DFT results

1. Zr_Al near the a-ZrO2/a-Al2O3 interface, 0.8 Å into the amorphous Al2O3 from interface 1, at a site bonded to 5 O: TASK (remark: one site in one model; includes a wider rearrangement of the stack; not converged with the cell's size; the same calculation in HSE06 missed its lab check) (+1/0) charge transition level above the a-ZrO2 VBM 4.01 eV, (0/-1) charge transition level above the a-ZrO2 VBM 3.92 eV